r²SCAN run on monoclinic MnAu3Zn (P21/m, #11) finished: bulk modulus = 130 GPa
r²SCAN run on LaRuPO (P4/nmm) finished: colour CIELAB (L*) = 69, colour CIELAB (a*) = 7, colour CIELAB (b*) = 1, colour CIELAB (C*) = 7
r2SCAN+rVV10 run on tetragonal BaGa2Bi2 (I4/mmm, #139) finished: wavelength (dip in reflectance) = 660 nm, reflectance (dip in reflectance) = 45 %
r²SCAN run on tetragonal Hf2AuAl (P4/mmm, #123) finished: nearest neighbours (Hf–Al) = 2.95 Å, nearest neighbours (Hf–Au) = 2.96 Å
r2SCAN+rVV10 shifted to the HSE06 gap run on Cs2RbInAs2 (Ibam) finished: refractive index at 589 nm (along a) = 3.09, refractive index at 589 nm (along b) = 3.02, refractive index at 589 nm (along c) = 3.25
r2SCAN+rVV10 run on monoclinic Pt2Te3S (C2/m, #12) finished: electrons per atom (filled shells, S 3p) = 4.5, band centre from the Fermi level (filled shells, S 3p) = -3.69 eV
r²SCAN run on tetragonal CoIr5Ga4 (P4/mmm, #123) finished: colour CIELAB (L*) = 76, colour CIELAB (a*) = 1, colour CIELAB (b*) = 1, colour CIELAB (C*) = 2
r²SCAN run on orthorhombic Sm3GaO6 (Cmc21, #36) finished: elastic constant (C11) = 242 GPa, elastic constant (C12) = 84.2 GPa, elastic constant (C13) = 95.3 GPa, elastic constant (C22) = 233 GPa, elastic constant (C23) = 94.9 GPa, elastic constant (C33) = 283 GPa
r²SCAN run on CaMn2Bi2 (P21/m) finished: volume = 26.5 Å³/atom
r²SCAN run on tetragonal NbVMo2 (P4/mmm, #123) (remark: metallic, and in good metals electrons carry most of the heat) finished: electronic thermal conductivity by Wiedemann Franz at 300 K = 140 W/(m K), bulk over shear modulus = 3.39, longitudinal sound speed = 5.97 km/s, transverse sound speed = 2.75 km/s, mean sound speed = 3.10 km/s, Debye temperature = 370 K, minimum lattice thermal conductivity = 1.0 W/(m K)
r²SCAN run on tetragonal Y2Ir4GeSi3 (P-4m2, #115) finished: permittivity at 633 nm (ε1) = -1.2, permittivity at 633 nm (ε2) = 18
r²SCAN run on tetragonal Y2IrZnC (P4/mmm, #123) finished: states at the Fermi level = 0.55 per eV per atom
r²SCAN run on monoclinic Rb2Zn(SeO4)2·6H2O (P21/c, #14) finished: energy above hull = 0.0 meV/atom, cohesive energy = 3.62 eV/atom, density = 2.91 g/cm³
r²SCAN run on Ca2Pd2Pt4P (I4/mmm) finished: colour CIELAB (L*) = 76, colour CIELAB (a*) = 2, colour CIELAB (b*) = -2, colour CIELAB (C*) = 2
r2SCAN+U run on NaMnF4 (P21/c) finished: elastic constant (C44) = 43.1 GPa, elastic constant (C55) = 24.1 GPa, elastic constant (C66) = 43.4 GPa, elastic constant (C15) = 5.6 GPa, elastic constant (C25) = -11.8 GPa, elastic constant (C35) = 3.0 GPa
r²SCAN run on orthorhombic Nb4RhC2 (Cmcm, #63) finished: mean Bader basin volume (Nb) = 13.3 Å³, mean Bader basin volume (Rh) = 20.9 Å³, mean Bader basin volume (C) = 11.8 Å³
r2SCAN+U+rVV10 shifted to the HSE06 gap run on monoclinic RbAgCoBr5 (C2/c, #15) finished: refractive index at long wavelengths = 3.03, electronic permittivity = 9.20, refractive index at 589 nm = 1.85, birefringence at long wavelengths = 2.360, birefringence at 589 nm = 1.006, onset of direct absorption at 1 per μm = 0.87 eV
r²SCAN run on orthorhombic Ba4ZnSi3 (Pmm2, #25) finished: states at the Fermi level = 0.28 per eV per atom
r2SCAN+rVV10 run on triclinic C24H20N4O4 (P-1, #2) finished: gap slope with pressure = -117 meV/GPa, theoretical gap slope with log volume = 1.63 eV, theoretical least direct gap slope with log volume = 1.51 eV, hydrostatic bulk modulus = 13.9 GPa
r2SCAN+U run on KV(HPO3)2 (Cmc21) finished: electrons per atom (filled shells, P 3p) = 1.5, band centre from the valence band top (filled shells, P 3p) = -6.95 eV, electrons per atom (filled shells, O 2p) = 5.1, band centre from the valence band top (filled shells, O 2p) = -4.45 eV
r2SCAN+rVV10 run on orthorhombic Sr2PtAs3 (Fmmm, #69) finished: formation energy = -0.98 eV/atom
r2SCAN+rVV10 run on orthorhombic Rb2BaInSb2 (Pmc21, #26) finished: states at Fermi level with spin-orbit coupling = 0.25 per eV per atom
r2SCAN+rVV10 run on triclinic C24H40N2Si2 (P-1, #2) finished: electron mass (at 6° from [110]) = 4.2 m_e, electron mass (along [1−10]) = 9.5 m_e
r²SCAN run on orthorhombic Ca2ZnSn (Amm2, #38) finished: nearest neighbours (Zn–Sn) = 2.71 Å, nearest neighbours (Ca–Sn) = 3.28 Å, nearest neighbours (Ca–Zn) = 3.28 Å
r²SCAN run on monoclinic LaMg3Ga2 (C2/m, #12) finished: elastic constant (C11) = 80.5 GPa, elastic constant (C12) = 39.4 GPa, elastic constant (C13) = 40.8 GPa, elastic constant (C22) = 101 GPa, elastic constant (C23) = 30.2 GPa, elastic constant (C33) = 85.0 GPa
r²SCAN run on cubic Er3Os4Ge13 (Pm-3n, #223) finished: electrons per atom (filled shells, Ge 4p) = 2.6, band centre from the Fermi level (filled shells, Ge 4p) = -3.56 eV
r²SCAN run on tetragonal YPt2Cu (P4/mmm, #123) finished: formation energy = -0.85 eV/atom
r2SCAN+U run on monoclinic Mn2ZrF8 (C2/m, #12) finished: mean Bader charge (Mn) = 1.68 e, mean Bader charge (Zr) = 2.90 e, mean Bader charge (F) = -0.78 e
r2SCAN+rVV10 run on monoclinic CuUCl6 (Cm, #8) finished: hole mass (along a) = 33 m_e, hole mass (along b) = 42 m_e
r²SCAN run on CrMn2Fe (Fm-3m) finished: magnetisation = 0.93 T, spin polarisation at Fermi level = 88 %
r²SCAN run on ScBe13 (Fm-3c) finished: nearest neighbours (Be–Be) = 2.12 Å, nearest neighbours (Sc–Be) = 2.94 Å
r2SCAN+rVV10 run on YScTe2 (P-3m1) finished: plasma frequency = 3.20 eV, rms Fermi velocity = 4.06 ×10⁵ m/s, resistivity times mean free path = 20.8 ×10⁻¹⁶ Ω m², lowest plasma frequency = 2.90 eV, highest plasma frequency = 3.74 eV, resistivity times mean free path along best axis = 15.6 ×10⁻¹⁶ Ω m²